First-principles data

r2SCAN+rVV10 predicts that C15H18O2 (space group P-1, no. 2) has an electron effective mass at 10° from the a axis of 1.7 m_0, an effective electron mass at 11° to the [011] direction of 3.8 m_0 and an effective electron mass at 10° to the [1−11] direction of 15 m_0.
r²SCAN gives LiYMo2O8 (space group P-1) an electron effective mass at 18° from the a axis of 9.6 m_0 and an effective electron mass at 4° to the [110] direction of 24 m_0.
r²SCAN gives BaRh(SO4)2 (space group P-1, no. 2) an electron effective mass at 24° from the a axis of 3.3 m_0, an effective electron mass at 16° to the [11−1] direction of 8.5 m_0 and an effective electron mass at 23° to the [1−1−1] direction of 38 m_0.
r²SCAN gives BaMg3GeN4 (space group Cm, no. 8) an electron mass parallel to the b-axis of 0.23 m_0, a CB effective mass m_e* at 9° from the a* direction of 0.60 m_0 and a m_e* at 9° from c of 1.3 m_0.
r2SCAN+rVV10 predicts that C8H16N4O2 (space group P21/c, no. 14) has an effective electron mass at 6° to the [101] direction of 0.62 m_0, an electron mass parallel to the b-axis of 1.1 m_0 and an effective electron mass at 8° to the [10−1] direction of 2.4 m_0.
r²SCAN predicts that the cesium rubidium potassium fluoride CsRb2K3F6 (space group C2/m, no. 12) has an effective electron mass at 20° to the [10−1] direction of 0.53 m_0 and a m_e* perpendicular to that axis of 0.49 m_0.
r2SCAN+rVV10 gives C30H34 (space group P-1, no. 2) an effective electron mass at 13° to the [011] direction of 1.2 m_0, an effective electron mass at 13° to the [01−1] direction of 4.6 m_0 and a CB effective mass m_e* at 5° from the a* direction of 25 m_0.
r²SCAN predicts that CuZn3O(PO4)2 (space group C2/m, no. 12) has an electron mass parallel to the b-axis of 6.3 m_0 and a m_e* along a of 39 m_0.